First-principles data

According to rev-vdW-DF2, CH3CH2I* → CH3CHI* + H* on Ru(0001) precovered with 4.9 C2H5/nm² (supercell area of 1.02 nm²) (remark: this method missed its lab check on clean surfaces' barriers; the layer has a lower arrangement that the search missed; the barrier may be too high, as the path starts above the reactants' lowest state; the layer rearranges into a higher form than its reference, and a lower one may exist; the search may have missed a lower arrangement of the layer; a reactant or product has no intact minimum; the clean surface's value is doubtful) has an energy of the transition state less that on the clean surface, both relative to the gas of 1.90 eV.
According to optB88-vdW//rev-vdW-DF2, the reaction Ir(C2H4)2(acac)* → Ir(C2H4)2* + acac* on Ir(111) precovered with 5.6 CO per nm² (1.61 nm² cell, acac: acetylacetonate) (remark: the same calculation in rev-vdW-DF2 missed its lab check on clean surfaces' barriers; DFT didn't follow the whole path; it binds differently on the clean surface) has an energy of the transition state less that on the clean surface, both relative to the gas of 1.01 eV.
At the r2SCAN+rVV10//rev-vdW-DF2 level, TaF5* → TaF4* + F* on H-precovered, Al-terminated Al3Ta(110) (17.2 H/nm²) (supercell area of 1.4 nm²) (remark: the same calculation in rev-vdW-DF2 missed its lab check on clean surfaces' barriers; the surface itself rearranges; the search may have missed a lower arrangement of the layer; may include a further rebuilding of the surface; it binds differently on the clean surface) shows an energy of the transition state less that on the clean surface, both relative to the gas of 1.46 eV.
According to rev-vdW-DF2, the decomposition of surface-bound MoO2F2 to surface-bound MoOF2 and O on Mo(110) with 10.7 coadsorbed F atoms per nm² (supercell area of 1.12 nm²) (remark: this method missed its lab check on clean surfaces' barriers; the layer has a lower arrangement that the search missed; the layer rearranges into a higher form than its reference, and a lower one may exist; the clean surface was searched harder than the layer; only an estimate, as no saddle converged) has an energy of the transition state less that on the clean surface, both relative to the gas of 1.01 eV.
At the RPBE//rev-vdW-DF2 level, the reaction Si3H8* → SiH3SiH2* + SiH3* on Si-terminated IrSi(011) (axes b < a < c) precovered with 5.1 F per nm² (supercell area of 1.57 nm²) (remark: the surface itself rearranges; only an estimate, as no saddle converged; the clean surface's value is doubtful; further bonds break past the saddle) shows an energy of the transition state less that on the clean surface, both relative to the gas of 0.14 eV.
According to optB88-vdW//rev-vdW-DF2, the dissociation of adsorbed CH3CH2OH into adsorbed CH2CH2OH and H on Rh(111) with 1.9 preadsorbed Cp ligands per nm² (supercell area of 1.57 nm²) (remark: the same calculation in rev-vdW-DF2 missed its lab check on clean surfaces' barriers; it binds differently on the clean surface; the clean surface's cell may differ in width) has an energy of the transition state less that on the clean surface, both relative to the gas of 0.17 eV.
At the RPBE//rev-vdW-DF2 level, the dissociation of CH2N* into HCN* and H* on the Al-terminated θ-CuAl2(001) surface precovered with 8.2 N atoms/nm² (supercell area of 1.46 nm²) (remark: the layer has a lower arrangement that the search missed; the surface itself rearranges; the layer rearranges into a higher form than its reference, and a lower one may exist; the search may have missed a lower arrangement of the layer; may include a further rebuilding of the surface) shows an energy of the transition state less that on the clean surface, both relative to the gas of -0.29 eV.
At the r2SCAN+rVV10//rev-vdW-DF2 level, the reaction Si2Cl6* → 2 SiCl3* on Si-terminated NbSi2(10-12) precovered with 3.9 Si per nm² (1.53 nm² cell) (remark: the same calculation in rev-vdW-DF2 missed its lab check on clean surfaces' barriers; the search may have missed a lower arrangement of the layer; the clean surface's value is doubtful; DFT didn't follow the whole path; it binds differently on the clean surface) shows an energy of the transition state less that on the clean surface, both relative to the gas of 0.09 eV.